Calculated properties

Zn* on Ru(0001) with 15.7 pre-adsorbed Zn* per nm², surface cell area 1.02 nm² by rev-vdW-DF2 => shortest bond from adsorbate Zn to surface Zn 2.57 Å
HfO2 [Pca21], La on Hf's site next to N on O's site, charge +1, at a 3-fold site of O, C1 symmetry, atom: the defect's N, with 1 O, 3 Hf and 1 La as neighbours by DFT-r2SCAN => ω_E (stiffest axis, all other atoms clamped) 780 cm^-1, middle principal Einstein frequency of the atom with the rest of the lattice held fixed 607 cm^-1, ν̃_E (softest axis, all other atoms fixed) 349 cm^-1
oxygen vacancy near the HfO2/Si(001) interface, 6.5 Å into the amorphous HfO2 from interface 1, the upper (001) face of Si against HfO2, total charge +1, reaction: H in the O vacancy → the vacancy + H on a nearby anion by r2SCAN + transition-state theory with a kT/h prefactor (remark: one path at one site in one model; not checked against measurements) => log10 of the ZPE-corrected forward rate constant in s⁻¹ at 125 °C -17.3, log10 of the ZPE-corrected forward rate constant in s⁻¹ at 400 °C -4.8
non-crystalline In–Ga–Zn oxide with [In]:[Ga]:[Zn] = 1:4:1, Zn atom (bonded to 4 O; 2.77 Å from the defect) at an O vacancy with one H 2.5 Å away (charge +1; as H on metal; the missing O was bonded to 3 Ga; the metals nearest to the vacant site are Ga at 1.8 Å, Ga at 2.2 Å, Ga at 2.3 Å, Zn at 2.8 Å and Ga at 3.1 Å) by DFT-r2SCAN (remark: not checked against measurements; a learned potential made the glass; without the cell's charged background, about 0.2 eV higher per unit of positive charge; with the core hole its sign may differ) => initial-state Zn 1s core-level binding energy shift relative to the Zn average in the defect-free film -0.03 eV, initial-state Zn 1s core-level shift (CLS) from the same atom's binding energy in the pristine structure 0.22 eV
(2×2)-O/Ir(111), 0.25 ML in fcc hollow sites, band of the bend of CH bonded to two C and Ir (mixed with the C-C stretch of CH bonded to two C and Ir; the 2nd highest in wavenumber of 6 such; one mode per cell) at the reacting site after the step RuCp2 → Ru(C5H5)* + C5H5*, cell area 1.0 nm² by r2SCAN+rVV10 (remark: such values missed their lab check in r2SCAN+rVV10; the product may have lower forms) => harm. freq. 1333 cm^-1
vapor-phase conversion of Al(C2H5)3 and CF3 into Al(C2H4)(C2H5)2 and CHF3 by an abstraction mechanism by ωB97M-V//ωB97X-D3(BJ) (remark: this method missed its lab check on activation energies) => enthalpy of activation at 298 K (doublet pathway, from separated reactants) 7.2 kJ/mol
LuCu2 [Imma] by RPBE + Boltzmann transport (remark: the same calculation in r2SCAN missed its lab check) => electron mean free path λ along a at 295 K, from the ρλ product and the phonon-limited resistivity 7.26 nm, phonon-limited electron mean free path at 295 K along the b axis, calculated as ρλ divided by the phonon-limited resistivity 8.18 nm, phonon-limited electron mean free path at 295 K along the c axis, calculated as ρλ divided by the phonon-limited resistivity 6.75 nm, current-weighted electron MFP along a at 295 K 8.23 nm, b-axis electron mean free path at 295 K (current-weighted average) 9.42 nm, λ_e along c (current-weighted, T = 295 K) 7.49 nm
amorphous Si3N4 with 4.3 NH2 and 4.3 NH per nm², C atom (bonded to H, 2 C and Zr; one of 5 alike) of intact adsorbed ZrCp(NMe2)3, coverage 0.86 per nm² by PBEsol ΔSCF on r2SCAN+rVV10 geometries (remark: not checked against measurements; one small patch, and a learned potential made the glass; the surface is metastable, as it has a lower form; partly dissociated, with a bond stretched by over 18%; a bond of the surface opens) => C 1s BE shift referenced to C bonded to H, 2 C and Zr in gas-phase ZrCp(NMe2)3 -0.32 eV
clean MgO(100) slab, surface O atom (bonded to 5 Mg, and to Si of the adsorbate; 0.2 Å above the adsorbate-free surface's top heavy atom) beside intact adsorbed SiH2(NHtBu)2, θ = 0.71 nm⁻² by r2SCAN+rVV10 => shortest O-Mg bond distance 2.20 Å, longest O–Mg bond length 2.29 Å, substrate–adsorbate bond distance d(O–Si) 1.72 Å
gaseous GeMe3(iPr), name: isopropyltrimethylgermane by G0W0@ωB97X-D3(BJ)//ωB97X-D3(BJ) => negative of the energy of occupied level 1 relative to vacuum, counted from the highest, degenerate levels grouped 9.6 eV, negative of the energy of occupied level 2 relative to vacuum, counted from the highest, degenerate levels grouped 10.4 eV, negative of the energy of occupied level 3 relative to vacuum, counted from the highest, degenerate levels grouped 12.1 eV, negative of the energy of occupied level 4 relative to vacuum, counted from the highest, degenerate levels grouped 12.1 eV, negative of the energy of occupied level 5 relative to vacuum, counted from the highest, degenerate levels grouped 13.6 eV, negative of the energy of occupied level 6 relative to vacuum, counted from the highest, degenerate levels grouped 14.0 eV
breakup of surface-bound CH3N into an adsorbed CH2N fragment and one hydrogen adatom on the scandium/silicon-terminated (010) face of ScSi (c the shortest axis, b the longest) by RPBE//rev-vdW-DF2 (remark: not checked against measurements) => ΔE_r (each adsorbed species calculated separately) -0.14 eV
ZnO (P63mc) with Ta on 6.25% of the Zn sites (2.6×10²¹ cm⁻³), periodic array of neutral dopants, at the undoped r2SCAN lattice, site symmetry 1, no spin-orbit coupling by TASK on r2SCAN geometries (remark: not checked against measurements; the host is distorted throughout the cell; another form is close in energy, and other methods may prefer it; its carriers are neither clearly free nor bound) => calculated mean energy of the in-gap dopant band (VBM = 0) 1.75 eV, calculated energy of the in-gap impurity band bottom with respect to the valence band edge 1.02 eV, calculated top of the impurity band in the band gap, measured from the valence band maximum 2.00 eV, in-gap impurity band filling 100 %, Ta-projected weight of the in-gap impurity band 4 %, in-gap IB weight on the NN atoms of Ta 2 %
cubic diamond (carbon), substitutional cadmium, spin-polarized, total moment 1 μB at charge state -1 and 0 μB at charge state -2 by DFT-HSE06 => E(2-/-) - E_VBM 3.48 eV, E_CBM - E(2-/-) 1.81 eV
a-InZnO (In:Zn = 1:2), O atom (neighbours Zn at 1.93 Å (which has 5 O), Zn at 1.97 Å (4 O), Zn at 1.98 Å (4 O), Zn at 1.98 Å (4 O)), quenched, defect-free, sample ID 3, 1 eV broadening applied, energy calibrant: measured ZnO peak by LAK with a full core hole on r2SCAN geometries (remark: such values missed their lab check; a learned potential made the glass) => O K-edge absorption onset at a cross section of 0.25 Mb 532.02 eV, O K-edge XAS centroid (528–548 eV) 539.11 eV, location of the 1st of 5 maxima in the O K-edge absorption cross-section 534.1 eV, O K-edge photoabsorption peak location (no. 2 of 5) 537.1 eV, E_peak (O K-edge absorption, peak 3 of 5) 540.3 eV, E_peak (O K-edge XAS, peak 4 of 5) 542.5 eV
NbN [P-6m2], interstitial O, under 1 bar of O2, if no compound forms by DFT-r2SCAN (remark: not checked against measurements) => log10 of the oxygen solubility (atoms per host atom) at 100 °C -8.1, log10 of the oxygen solubility (atoms per host atom) at 400 °C -6.9, log10 of the oxygen solubility (atoms per host atom) at 800 °C -6.3
H2 on I-precovered Mo(321) (6.3 I/nm²), surface cell area 1.11 nm² by optB88-vdW//rev-vdW-DF2 (remark: the same calculation in rev-vdW-DF2 missed its lab check on clean surfaces; an adsorbed state may be short-lived; it may split as it lands; it binds differently on the clean surface) => shift in adsorption energy vs. the clean surface (positive if weaker) 0.34 eV
Au (gold) [Fm-3m], interstitial N at the 60° dislocation with Burgers vector b = 1/2⟨110⟩, Burgers vector b = 1/2⟨110⟩, ξ = ⟨110⟩, glide on (111), linear defect density of 1 per 8.7 Å by r2SCAN on PBEsol geometries (remark: this method missed its lab check in other metals) => binding energy to the dislocation (positive = attractive) 0.39 eV
4H-SiC(0001) slab with one H atom bonded to each top-layer Si atom, F atom (bonded to Si of the surface; accepting an H bond from F) of reacted F2 (split into F (on Si) and HF (with H from the slab, with no bond to the surface)), θ = 1.02 nm⁻² by r2SCAN ΔSCF on r2SCAN+rVV10 geometries (remark: other products may be lower) => binding energy E_b of the fluorine 1s level with respect to the vacuum level of the surface without adsorbates (calibrated to one measured line) 691.43 eV
Al2La [Fd-3m], complex formed by oxygen in an interstitial position and the lanthanum vacancy by PBEsol + defect scattering theory (remark: not checked against measurements) => Δρ_0/c in the dilute limit 43.1 μΩ cm per at.%
non-polar orthorhombic (Pbcn) Hf0.5Zr0.5O2 with Y on 6.25% of the cation sites and Ta on 6.25% of the cation sites, clamped to the polar phase's (001) plane at -2% biaxial strain, in its own lowest orientation, one quasi-random Hf14Zr14Y2Ta2O64 cell by r2SCAN+rVV10 => effective coordination number of Y 5.9, average bond length of Y 2.220 Å, effective coordination number of Hf 5.7, average bond length of Hf 2.074 Å, effective coordination number of Zr 5.7, average bond length of Zr 2.089 Å
CuAu-type InGaAs2, complex formed by substitutional silicon on the indium site and hydrogen in an interstitial position, In and Ga in alternate (001) planes (the real alloy is mostly random), charge 0, Cs symmetry, local vibrational mode: the highest of 5, mainly a stretch of Si-H by PBEsol at r2SCAN's lattice => vibrational wavenumber in the harmonic approximation using a cell with 64 sites and a single k point 1805 cm^-1
regular Si-Si bond with an added N atom near the SiO2/Si0.75Ge0.25(001) interface, Si0.75Ge0.25 strained to Si, z = 1.6 Å into Si0.75Ge0.25, with z = 0 at interface 1 by DFT-HSE06 (remark: one site in one model; the defect moves or rebonds away from this site; not checked against measurements) => nitrogen binding energy (positive when bound, relative to the free atom) for a charge-conserving reaction at q = +1 7.96 eV, energy gain upon attaching an isolated nitrogen atom with the electron chemical potential at the VBM of Si0.75Ge0.25 6.83 eV, energy cost of removing the bound N as a free atom with E_F at mid-gap of Si0.75Ge0.25 6.38 eV
gaseous Co(EtCp)F, name: (ethylcyclopentadienyl)fluorocobalt by ωB97M-V//ωB97X-D3(BJ) (remark: not checked against measurements; a ground state's spin is unsure; spin-contaminated) => adiabatic ionisation energy 8.12 eV
hydroxylated bixbyite In2O3(111), with 3.4 bridging OH per nm², Ga atom (in C4H10Ga; bonded to 2 C, and to 2 O of the surface) of the adsorbed product of the step O-H* + GaEt3 → O-GaEt2* + C2H6, coverage 0.56 per nm² by r2SCAN ΔSCF on r2SCAN+rVV10 geometries (remark: its lab check passed, but had no case like this; its calibration, in a metal, may not carry over; the product may have lower forms) => binding energy E_b of the gallium 2p3/2 level with respect to the vacuum level of the surface without adsorbates (calibrated to one measured line) 1120.91 eV